- ZnBaO₂ (P3₁21, No. 152): r2SCAN with the gap of HSE06, with independent particles 532 nm k value of the film 0.00, film refractive index at 532 nm 1.96